Computed values

## gas-phase dissociative electron attachment e⁻ + MeN=CH2 → H2CN + CH3⁻, parent molecule: N-methylmethanimine
CCSD(T)//ωB97X-D3(BJ) results
remark: not checked against measurements
thermochemical threshold energy at 0 K: 2.99 eV